According to TM, Zr7TiSi4 (Amm2) (remark: doubtful: it includes the strain energy of another functional's geometry) has a mixing enthalpy with respect to I4/mcm Zr$_2$Si and I4/mcm Ti$_2$Si of 19.63 meV per atom.

According to optB88-vdW, Ti4TaRu (C2/m) has a calculated band gap of 0.00 eV.

At the HSE06 level, Ga$_3$AlN$_3$P (R3m) shows an E$_{form}$ of -0.52 eV per atom.

According to PBEsol, v$_{O}^{0}$ (3-fold site) in InAsO$_4$ (Cmcm) (36-atom cell) has a calculated max. energy gap near E$_F$ of 1.605 eV and a calculated energy gap between occupied and unoccupied states of 1.605 eV.

At the PBEsol level, Sr$_3$MgIn (Cmcm) shows a lowest ω$_{opt}$(Γ) (< 0 if imaginary) of 33.48 cm⁻¹.

At the rMS-RPBEl level, a neutral Li interstitial in SrPdPO5 (C2/c) (32-atom cell, from the pure elements) (remark: doubtful: it includes the strain energy of another functional's geometry) shows a defect formation enthalpy ΔH$_f$ of -2.57 eV.

According to PET-MAD-S 1.6 (machine-learned potential), Ca$_2$TeCl$_2$ (P$\bar{3}$m1) has an elastic stiffness coefficient c$_{11}$ of 63.80 GPa, an elastic stiffness coefficient c$_{12}$ of 27.13 GPa, an elastic stiffness coefficient c$_{13}$ of 32.80 GPa, an elastic stiffness coefficient c$_{33}$ of 23.32 GPa and an elastic stiffness coefficient c$_{44}$ of 29.61 GPa.

According to r²SCAN, a (10$\bar{1}$0)-oriented surface of Hf$_2$TlC MAX phase (5.7 Å film) has an average nearest-neighbor distance of 2.455 Å, a film thickness (nucleus to nucleus) of 7.293 Å and a minimum atomic pair distance r$_{min}$ of 2.194 Å.

At the HSE06 level, Be$_{Mg}^{0}$ in MgBeZn$_2$O$_4$ (I$\bar{4}$2m) (40-atom cell, from the pure elements) (remark: doubtful: it includes the strain energy of another functional's geometry) shows a defect formation enthalpy ΔH$_f$ of 0.52 eV.

At the vdW-DF3-opt2 level, a (10$\bar{1}$0)-oriented surface of Y$_3$NiZn$_2$Al$_3$ (P$\bar{6}$2m) (12.0 Å film) shows a vacuum work function of 3.32 eV.

At the BEEF-vdW level, Ag$_{Zn}$ in chalcopyrite ZnGeP$_2$ (1 in 10) (remark: doubtful: it includes the strain energy of another functional's geometry) shows a substitutional energy of 1.69 eV.

According to HSE06+D3(BJ), a sheet of Ti2Pt3Se10 (C2/m) (1 layer) has an ionization energy of 5.52 eV.

According to GFN1-xTB (tight binding), O$_{i}^{0}$ in Pt$_5$S$_5$Se$_4$Te (P3m1) (45-atom cell) has a mean density of states in a window of roughly ±0.4 eV centred on E$_F$ of 0.261 states/eV per atom.

According to PBEsol+DMFT, ZrRu3C (R-3m) has a largest lasting magnetic moment of any d shell in the paramagnetic regime of 0.079 μ_B, a largest instantaneous d-shell moment m$_{inst}$ of 1.527 μ_B and a quasiparticle mass enhancement 1/Z of 1.176.

According to HSE06, As substituting for Sb in Zr5TaSb2 (C2/c) (1 in 8) has a substitutional energy of -0.33 eV.

At the HISS level, a (11$\bar{2}$0)-oriented surface of Ca$_2$SnTe$_3$ (P$\bar{3}$m1) (6.7 Å film) shows an ionization energy of 4.26 eV.